Simulation summary

Compound; Space group; Theory; Result
Co₃Al; Pm-3m; DFT-r2SCAN; "theoretical density 7.34 g/cm3; E_hull (compound itself excluded from the hull) 107 meV per atom; cohesive energy (E_coh) 4.60 eV/atom; Fermi-level density of states 0.56 per eV per atom"
NiIrB; Fdd2; DFT-PBE; E_form -0.22 eV/atom
MoFeGa4; F222; DFT-r2SCAN; "theoretical density 8.16 g/cm3; E_hull (compound itself excluded from the hull) 114 meV per atom; cohesive energy (E_coh) 3.66 eV/atom; Fermi-level density of states 0.25 per eV per atom"
ScCrFeSi₂; P4₂/mmc; PBEsol+DMFT at 600 K with a fixed double counting, paramagnetic; "theoretical paramagnetic-phase band gap from dynamical mean-field theory 0.0 eV; equal-time local moment from DMFT 2.61 Bohr magnetons; long-time μ_loc (DMFT) 1.8 Bohr magnetons"